strontium manganese pyrophosphate (SrMnP2O7) (No. 14) / r2SCAN+U / shear modulus G: 37.2 GPa / elastic modulus (E): 94.3 GPa / Poisson's coefficient ν: 0.27 / calculated density: 3.62 g/cm^3 / modulus of hydrostatic compression: 66.2 GPa / universal anisotropy index A^U: 0.25
Ba2Pd4Ga3Si (No. 115) / r2SCAN / shear modulus G: 16.6 GPa / elastic modulus (E): 46.0 GPa / Poisson's coefficient ν: 0.39 / calculated density: 7.42 g/cm^3 / modulus of hydrostatic compression: 67.8 GPa / universal anisotropy index A^U: 4.8
Mg3Rh3Zn (No. 65) / r2SCAN / shear modulus G: 49.9 GPa / elastic modulus (E): 129 GPa / Poisson's coefficient ν: 0.29 / calculated density: 6.56 g/cm^3 / modulus of hydrostatic compression: 101 GPa / universal anisotropy index A^U: 0.10
BaAgInSe3 (No. 11) / r2SCAN+rVV10 / shear modulus G: 20.6 GPa / elastic modulus (E): 53.3 GPa / Poisson's coefficient ν: 0.29 / calculated density: 6.21 g/cm^3 / modulus of hydrostatic compression: 40.1 GPa / universal anisotropy index A^U: 0.91
CaSnO2S (No. 99) / r2SCAN / shear modulus G: 47.2 GPa / elastic modulus (E): 122 GPa / Poisson's coefficient ν: 0.29 / calculated density: 4.33 g/cm^3 / modulus of hydrostatic compression: 94.6 GPa / universal anisotropy index A^U: 0.65
BaLaPd2 (No. 11) / r2SCAN / shear modulus G: 15.3 GPa / elastic modulus (E): 41.2 GPa / Poisson's coefficient ν: 0.35 / calculated density: 7.20 g/cm^3 / modulus of hydrostatic compression: 45.1 GPa / universal anisotropy index A^U: 0.96
V2AuSn (I4/mmm) / r2SCAN / shear modulus G: 57.3 GPa / elastic modulus (E): 149 GPa / Poisson's coefficient ν: 0.30 / calculated density: 10.3 g/cm^3 / modulus of hydrostatic compression: 126 GPa / universal anisotropy index A^U: 2.5
SrGa4O7 (No. 31) / r2SCAN / shear modulus G: 24.8 GPa / elastic modulus (E): 60.8 GPa / Poisson's coefficient ν: 0.23 / calculated density: 4.69 g/cm^3 / modulus of hydrostatic compression: 36.6 GPa / universal anisotropy index A^U: 0.39
Ta4Nb5Ru (No. 123) / r2SCAN / shear modulus G: 55.9 GPa / elastic modulus (E): 153 GPa / Poisson's coefficient ν: 0.37 / calculated density: 12.2 g/cm^3 / modulus of hydrostatic compression: 201 GPa / universal anisotropy index A^U: 0.05
Y2Cu2Sn (No. 65) / r2SCAN / shear modulus G: 33.8 GPa / elastic modulus (E): 88.7 GPa / Poisson's coefficient ν: 0.31 / calculated density: 6.63 g/cm^3 / modulus of hydrostatic compression: 77.8 GPa / universal anisotropy index A^U: 0.61
CaCu2AlSi (No. 44) / r2SCAN / shear modulus G: 44.3 GPa / elastic modulus (E): 114 GPa / Poisson's coefficient ν: 0.28 / calculated density: 4.36 g/cm^3 / modulus of hydrostatic compression: 87.1 GPa / universal anisotropy index A^U: 0.31
AgCu2SbSe4 (I-42m) / r2SCAN / shear modulus G: 18.8 GPa / elastic modulus (E): 50.9 GPa / Poisson's coefficient ν: 0.36 / calculated density: 5.78 g/cm^3 / modulus of hydrostatic compression: 59.0 GPa / universal anisotropy index A^U: 0.91
SnTeS4 (No. 10) / r2SCAN+rVV10 / shear modulus G: 19.1 GPa / elastic modulus (E): 48.0 GPa / Poisson's coefficient ν: 0.25 / calculated density: 4.33 g/cm^3 / modulus of hydrostatic compression: 24.6 GPa / universal anisotropy index A^U: 4.1
Nb5VRu6 (Immm) / r2SCAN / shear modulus G: 87.7 GPa / elastic modulus (E): 235 GPa / Poisson's coefficient ν: 0.34 / calculated density: 10.1 g/cm^3 / modulus of hydrostatic compression: 250 GPa / universal anisotropy index A^U: 0.16
Ca2GeSi2 (No. 12) / r2SCAN / shear modulus G: 29.0 GPa / elastic modulus (E): 73.3 GPa / Poisson's coefficient ν: 0.26 / calculated density: 3.06 g/cm^3 / modulus of hydrostatic compression: 50.1 GPa / universal anisotropy index A^U: 0.95
La2Ni4AuSi3 (No. 115) / r2SCAN / shear modulus G: 36.3 GPa / elastic modulus (E): 99.5 GPa / Poisson's coefficient ν: 0.37 / calculated density: 7.88 g/cm^3 / modulus of hydrostatic compression: 129 GPa / universal anisotropy index A^U: 0.85